Calculated properties

Within r2SCAN+rVV10, marcasite-type NaO<sub>2</sub> is found to have a ΔE<sub>f</sub> of -0.9 eV atom⁻¹. Experiment gives NaO2 (Fm-3m) a formation enthalpy of -260.2 kJ/mol (298 K).
Within PBE, IrSiB2P5 (space group P1, no. 1) is found to have a total magnetic moment per atom of 0.0 Bohr magnetons per atom.
RbKPdI6 (space group I-4) was studied in HSEsol, where its ΔE<sub>f</sub> equals -0.8 eV atom⁻¹.
Within r2SCAN+U, CsRbNi<sub>2</sub>F<sub>6</sub> (space group #225) is found to have a ρ<sub>calc</sub> of 5.27 g cm⁻³ and a formation energy ΔE<sub>cp</sub> relative to the most competing phases of 34 meV atom⁻¹.
Ta<sub>2</sub>BeB<sub>6</sub> (space group #191) was studied in PBE, where its ΔE<sub>f</sub> equals -0.4 eV atom⁻¹.
Within r2SCAN, LiNi<sub>3</sub>AlO<sub>5</sub> (space group #8) is found to have a ΔE<sub>f</sub> of -1.9 eV atom⁻¹.
Within r2SCAN+rVV10, BaTiS<sub>3</sub> (space group #20) is found to have a ρ<sub>calc</sub> of 4.10 g cm⁻³ and an atomization energy per atom of 5.24 eV atom⁻¹.
LiMnVO<sub>5</sub> (space group #155) was studied in r2SCAN+U, where its ΔE<sub>f</sub> equals -2.2 eV atom⁻¹.
Within PBE, thiospinel Ni<sub>2</sub>CoS<sub>4</sub> (space group #227) is found to have a V/N of 15 Å3/atom.
Within DD-r2SCANH with spin-orbit coupling, YPO<sub>4</sub>·H<sub>2</sub>O (space group #145) is found to have a calculated band gap E<sub>g</sub> of 9.5 eV.
Within r2SCAN, EuSc2ThO6 (space group Pmn21, no. 31) is found to have a calculated direct gap E<sub>g</sub>^dir of 0.86 eV.
Li<sub>9</sub>Al (space group #12) was studied in PBE, where its ΔE<sub>f</sub> equals 0.0 eV atom⁻¹.
Within r2SCAN, Ca2Ru(CN)4 (space group P-1) (remark: the magnetic order is undecided) is found to have a total magnetic moment per atom of 0.0 Bohr magnetons per atom.
NaCr<sub>2</sub>H<sub>5</sub> (space group #107) was studied in r2SCAN, where its V/N equals 11 Å3/atom.
Within r2SCANh, KLi<sub>2</sub>Rh (space group #225) is found to have a ρ<sub>calc</sub> of 3.41 g cm⁻³.
Ca2EuN2 (space group P-3m1, no. 164) was studied in r2SCAN (remark: the magnetic order is undecided), where its total magnetic moment per atom equals 1.4 Bohr magnetons per atom.
Rb<sub>2</sub>Ni<sub>3</sub>Se<sub>4</sub> (space group #69) was studied in r2SCAN+rVV10, where its V/N equals 24 Å3/atom.
Within HSE06, RbLuW<sub>2</sub>O<sub>8</sub> (space group #15) is found to have a total magnetic moment per atom of 0.0 Bohr magnetons per atom.
Within r2SCAN+rVV10, K<sub>2</sub>AgCuCl<sub>6</sub> (space group #14) (remark: the magnetic order is undecided) is found to have a largest atom-resolved magnetic moment of 0.09 Bohr magnetons, a magnetization of 0.01 T, a modulus of the electron spin polarization P(E<sub>F</sub>) of 21 % and a FM stabilisation energy against the most favourable competing order of 2 meV per magnetic atom.
Li<sub>7</sub>Ag<sub>5</sub>Se<sub>6</sub> (space group #1) was studied in r2SCAN, where its total magnetic moment per atom equals 0.0 Bohr magnetons per atom.
CrSO<sub>4</sub> (space group #15) was studied in r2SCAN+U, where its largest atom-resolved magnetic moment equals 3.14 Bohr magnetons, its magnetization equals 0.00 T and its FM stabilisation energy against the most favourable competing order equals -2 meV per magnetic atom.
Rb3Pt2Sc3S10 (space group Cm) was studied in r2SCAN+rVV10, where its ρ<sub>calc</sub> equals 4.07 g cm⁻³ and its formation energy ΔE<sub>cp</sub> relative to the most competing phases equals 28 meV atom⁻¹.
Within r2SCAN, VOs (space group #221) is found to have a largest atom-resolved magnetic moment of 0.82 Bohr magnetons, a magnetization of 0.31 T, a modulus of the electron spin polarization P(E<sub>F</sub>) of 65 % and a FM stabilisation energy against the most favourable competing order of 40 meV per magnetic atom.
Ba2TeO3 (space group Imm2) was studied in r2SCAN+rVV10, where its ΔE<sub>f</sub> equals -2.2 eV atom⁻¹.
KB<sub>3</sub>O<sub>5</sub> (space group #14) was studied in r2SCAN+rVV10, where its ΔE<sub>f</sub> equals -2.6 eV atom⁻¹. Measurements on KB3O5 (phase not stated) find a formation enthalpy of -2.6679 eV/atom (polycrystal, 298 K, solution calorimetry).
BaPo (space group #216) was studied in HSEsol, where its calculated direct gap E<sub>g</sub>^dir equals 3.10 eV, its ρ<sub>calc</sub> equals 4.68 g cm⁻³ and its formation energy ΔE<sub>cp</sub> relative to the most competing phases equals 341 meV atom⁻¹. Experimentally, BaPo (halite type, Fm-3m) has a density of 6.3 g/cm³.
KAgS (space group #194) was studied in HSE06, where its calculated band gap E<sub>g</sub> equals 1.4 eV.
Within PBE, LiYFeH<sub>6</sub> (space group #216) is found to have a calculated band gap E<sub>g</sub> of 1.6 eV.
CsCoFeO<sub>4</sub> (space group #173) was studied in r2SCAN+U, where its ΔE<sub>f</sub> equals -1.4 eV atom⁻¹.
Li<sub>3</sub>Mn<sub>2</sub>Sc<sub>3</sub>O<sub>8</sub> (space group #156) was studied in r2SCAN+U, where its V/N equals 11 Å3/atom.
Mg<sub>2</sub>Ni<sub>4</sub>PtO<sub>8</sub> (space group #139) was studied in a study of an altermagnet's splitting in HSE06 (with r2SCAN+U's k-mesh correction), where its mean altermagnetic spin-splitting energy calculated with the HSE06 hybrid functional equals 0.070 eV.
Cs<sub>3</sub>SbO<sub>3</sub> (space group #198) was studied in HSEsol, where its total magnetic moment per atom equals 0.0 Bohr magnetons per atom.